Calculated properties

compound & case & functional & remark & result \\
\hline
Mo(110) (clean surface) & reaction FC6H4NH2 → C6H5FN* + H* (by C-H scission), 1.12 nm² cell & optB88-vdW//r²SCAN+rVV10 & r2SCAN+rVV10 missed its lab check on barriers & activation energy E$_{a}$ referenced to the adsorbed state 0.90 eV; saddle-point energy relative to the isolated reactants -1.87 eV \\
low-density a-InGaZnO$_{4}$ model with ρ = 5.24 g·cm⁻³ & In atom (bonded to 6 O; 3.66 Å from the defect) at interstitial H (charge -1; as H on metal; nearest metals In at 1.8 Å, In at 1.9 Å, Zn at 2.6 Å, Ga at 2.8 Å and In at 3.4 Å) & DFT-r2SCAN & not checked against measurements; a learned potential made the glass; usually not the lowest form at this charge; includes a lasting rearrangement of the glass; without the cell's charged background, about 0.2 eV higher per unit of positive charge; with the core hole its sign may differ & In 1s XPS binding energy shift (initial-state approximation) referenced to the mean of all In sites in the defect-free film -0.36 eV; defect-induced initial-state shift in the In 1s binding energy of the same atom 0.10 eV \\
clean TiN(100) slab & surface Ti atom (bonded to 5 N, and to N of the adsorbate; 0.1 Å below the adsorbate-free surface's top heavy atom) beside intact adsorbed BuNH2, coverage 0.86 per nm² & r²SCAN+rVV10 & - & distance from Ti to its nearest bonded N neighbour 2.08 Å; max. Ti-N bond distance 2.14 Å; Ti–N bond length to the adsorbate 2.31 Å \\
am-Ga$_{2}$O$_{3}$ & Ga atom (neighbours O at 1.77, 1.86 and 1.92 Å; H at 1.56 Å; nearest metal Ga at 2.94 Å; 1.56 Å from the defect) at an O vacancy holding two H (charge 0; as two H on metals; the missing O was bonded to 4 Ga; nearest metals Ga at 1.8 Å, Ga at 2.1 Å, Ga at 2.2 Å, Ga at 2.3 Å and Ga at 3.2 Å) & DFT-r2SCAN & not checked against measurements; a learned potential made the glass; with the core hole its sign may differ & Ga 1s XPS binding energy shift (initial-state approximation) referenced to the mean of all Ga sites in the defect-free film 0.04 eV; defect-induced initial-state shift in the Ga 1s binding energy of the same atom 0.12 eV \\